formula & case & functional & remark & result \\
\hline
Fd-3m Ge_(1−x)Pb_x with x = 1.56% (6.8×10²⁰ substitutional Pb atoms per cm³) & periodic dopants in the neutral charge state, undoped r2SCAN lattice vectors, spin-orbit effects omitted, bottom of the conduction band taken at L & r2SCAN & not checked against measurements & conduction electron group velocity as a fraction of the undoped band's at the filling level for one electron per dopant atom, corrected for folding by the dopant superlattice 1; spectral weight of the unfolded conduction band at the level corresponding to one electron per dopant 98 %; contribution of lead orbitals to the conduction band at the hypothetical Fermi surface for one electron per dopant 1.2 %; fraction of the conduction band on the replaced host atom prior to doping, at the filling level for one electron per dopant 1.6 % \\
amorphous multicomponent oxide with In, Ga and Zn cations in a mole ratio of 1:3:2 & O atom (of a hydroxyl; neighbours Ga at 1.96 Å (which has 5 O), Zn at 2.21 Å (5 O); H at 0.966 Å; 0.97 Å from the defect) at interstitial H (charge -1; as a hydroxyl; nearest metals Ga at 2.4 Å, Zn at 2.6 Å, In at 2.9 Å, Zn at 3.0 Å and Zn at 3.0 Å) & r2SCAN & not checked against measurements; a learned potential made the glass; metals trap two of the electrons, and in HSE06 such forms are almost never as stable as charge +1; includes a lasting rearrangement of the glass; without the cell's charged background, about 0.2 eV higher per unit of positive charge; with the core hole its sign may differ & initial-state oxygen 1s core-electron binding energy minus its mean value in the film without defects -0.18 eV; initial-state O 1s core-level binding energy shift relative to the same atom in the defect-free structure 0.00 eV \\